First-principles data

Calculations on InGeTe2 [R-3m] with PBEsol (remark: without LO-TO splitting) yield a highest zone-center phonon of 147 cm⁻¹.
Calculations on In2Ga3AsBi4 [#44] with PBEsol (remark: without LO-TO splitting) yield a highest zone-center phonon of 200 cm⁻¹.
With PBEsol, we obtain for Zn3Ir [#139] (remark: without LO-TO splitting) a highest zone-center phonon of 209 cm⁻¹.
Calculations on K3YNb2O8 [#164] with r2SCAN (remark: without LO-TO splitting) yield a highest zone-center phonon of 898 cm⁻¹.
Calculations on CaZn2P2 [#164] with PBEsol (remark: without LO-TO splitting) yield a highest zone-center phonon of 298 cm⁻¹.
Calculations on Ba2AgO2Cl [#166] with PBEsol (remark: without LO-TO splitting) yield a highest zone-center phonon of 548 cm⁻¹.
With r2SCAN, we obtain for NbCd3 [Pm-3m] (remark: without LO-TO splitting) a highest zone-center phonon of 187 cm⁻¹.
With HSE06+D3(BJ), we obtain for InAlTe3 [#36] (remark: without LO-TO splitting) a highest zone-center phonon of 361 cm⁻¹.
Calculations on Tl3In2Cl2Br3 [#8] (+2.4% biaxial strain in the (001) plane, other dimensions held) with CHGNet 0.3.0 (machine-learned potential) (remark: without LO-TO splitting) yield a highest zone-center phonon of 108 cm⁻¹.
With PBEsol, we obtain for LiK2BiF6 [#148] (remark: without LO-TO splitting) a highest zone-center phonon of 455 cm⁻¹.
In the lab, SnO2 (P42/mnm) shows a highest zone-centre phonon of 776 cm⁻¹ (rutile, single crystal, B2g, Raman). With PBEsol, we obtain for rutile tin dioxide [#136] (remark: without LO-TO splitting) a highest zone-center phonon of 733 cm⁻¹.
Calculations on In2SiS [#166] with r2SCAN (remark: without LO-TO splitting) yield a highest zone-center phonon of 252 cm⁻¹.
Calculations on Cs3RbAs4H4 [#1] (at 1 GPa) with HSE06 (remark: without LO-TO splitting) yield a highest zone-center phonon of 2039 cm⁻¹.
Calculations on ScNi4Au [#216] (+2.4% uniaxial strain along [111]) with PBEsol (remark: without LO-TO splitting) yield a highest zone-center phonon of 365 cm⁻¹.
Calculations on chalcopyrite ZnSiSb2 (+0.5% biaxial strain in the (100) plane) with SevenNet-0+D3(BJ) (machine-learned potential) (remark: without LO-TO splitting) yield a highest zone-center phonon of 321 cm⁻¹.
With PBEsol, we obtain for Y2AlSi2 [#71] (+1% biaxial strain in the (001) plane) (remark: without LO-TO splitting) a highest zone-center phonon of 361 cm⁻¹.